Computed values

Crystal & Space group & Functional & Result \\
\hline
LiPrGe$_{2}$ & Pnma, no. 62 & r2SCAN & field gradient Vzz (Li) -0.03 ×10²¹ V/m² \\
CsMnCr(CN)6 & F-43m & r2SCAN & effective density of valence states at 300 K 1.7e+21 per cm³; distance to the next valence band of its spin 0.00 eV; distance to the valence top of the other spin 1.72 eV \\
Ca$_{4}$Ni$_{5}$Te$_{3}$O$_{18}$ & C2/c, no. 15 & r2SCAN+U & net moment 0.00 μB per atom \\
CaLa$_{2}$O$_{2}$ & I4/mmm, no. 139 & r2SCAN+rVV10 & states at the Fermi level per eV per atom of its element (Ca 3d) 0.76; states at the Fermi level per eV per atom of its element (La 5d) 0.40; states at the Fermi level per eV per atom of its element (La 4f) 0.065; states at the Fermi level per eV per atom of its element (O 2p) 0.034 \\
La2NiRhBi4 & P-4m2 & r2SCAN+rVV10 & reflectance (450 nm) 41 %; reflectance (550 nm) 49 %; reflectance (633 nm) 52 %; reflectance (650 nm) 53 % \\
CuIn2S4 & I-4 & r2SCAN & magnetisation 0.058 T; spin polarisation at Fermi level -59 % \\
RhSb2 & P21/c & r2SCAN & hydrostatic bulk modulus 113 GPa \\
CaHg(CO$_{3}$)$_{2}$ & R$\bar{3}$, no. 148 & HSE06 & calculated least direct gap 4.62 eV; calculated band gap with spin-orbit coupling 3.76 eV; calculated least direct gap with spin-orbit coupling 4.59 eV \\
Sc$_{2}$ZrRh$_{5}$B$_{2}$ & P4/mbm, no. 127 & r2SCAN & colour CIELAB (L*) 73; colour CIELAB (a*) 1; colour CIELAB (b*) 0.00; colour CIELAB (C*) 1 \\
TlNpTaO$_{6}$ & Imma, no. 74 & r2SCAN & nearest neighbours (Ta–O) 1.96 Å; nearest neighbours (Np–O) 2.04 Å; nearest neighbours (Tl–O) 2.72 Å \\
Sr4CrRuO8 & Cmmm & r2SCAN+U & energy of formation -2.68 eV per atom \\
C$_{8}$H$_{10}$Br$_{2}$Cl$_{4}$N$_{6}$O$_{2}$Pd & P$\bar{1}$, no. 2 & HSE06 & calculated least direct gap 3.41 eV; calculated band gap with spin-orbit coupling 3.31 eV \\
Tl₃Y₂USe₆ & C2/m & r2SCAN+rVV10 shifted to the HSE06 gap & calculated onset above band gap 0.01 eV; onset of direct absorption at 10 per μm 1.74 eV; direct absorption at 589 nm 8.4 per μm; efficiency of an ideal solar cell 0.5 μm thick by direct absorption 29.5 % \\
CsEu2Cl5 & I4/mcm & r2SCAN+rVV10 & magnetisation 0.71 T \\
YCu$_{2}$Sb$_{2}$O$_{4}$S$_{2}$ & I4/mmm, no. 139 & r2SCAN+rVV10 & quadrupole coupling size (O) 4.69 MHz; highest NQR line (O) 1.25 MHz; field gradient Vzz (S) -2.97 ×10²¹ V/m²; field gradient's asymmetry (S) 0.00; quadrupole coupling size (S) 4.99 MHz; highest NQR line (S) 2.49 MHz \\
aluminium tantalate & C2/m, no. 12 & r2SCAN & elastic constant (C11) 314 GPa; elastic constant (C12) 138 GPa; elastic constant (C13) 129 GPa; elastic constant (C22) 375 GPa; elastic constant (C23) 101 GPa; elastic constant (C33) 396 GPa \\
Sr$_{4}$ZnN & C2/m, no. 12 & r2SCAN+rVV10 & mean Bader basin volume (Sr) 35.5 Å³; mean Bader basin volume (Zn) 45.5 Å³; mean Bader basin volume (N) 23.7 Å³ \\
Ti$_{2}$Mo$_{2}$C$_{3}$ & C2/m, no. 12 & r2SCAN & interband ε2 (0.5 eV) 38; interband ε2 (0.75 eV) 27; interband ε2 (1 eV) 26; interband ε2 (1.25 eV) 28; interband ε2 (1.5 eV) 29; interband ε2 (2 eV) 23 \\
BaAl$_{2}$Si$_{2}$ & Pnma, no. 62 & r2SCAN & elastic constant (C44) 38.3 GPa; elastic constant (C55) 40.3 GPa; elastic constant (C66) 47.2 GPa \\
Pd$_{3}$Pt$_{12}$Ga & P4/mmm, no. 123 & r2SCAN & states at the Fermi level 1.34 per eV per atom \\
Zr$_{5}$Ge$_{2}$As & I4/mcm, no. 140 & r2SCAN & reflectance (450 nm) 45 %; reflectance (550 nm) 46 %; reflectance (633 nm) 46 %; reflectance (650 nm) 47 % \\
Sr3Cu2Si2 & C2/m & r2SCAN & states at the Fermi level 0.54 per eV per atom \\
PrAuAl & Pnma, no. 62 & r2SCAN & absorption of a small sphere in water (400 to 700 nm) 21 μm²/μm³; absorption of a small sphere in water (700 to 1350 nm) 5.6 μm²/μm³ \\
Li2MnGeO4 & Pmn21 & r2SCAN+U & mean electron mass 0.46 electron masses \\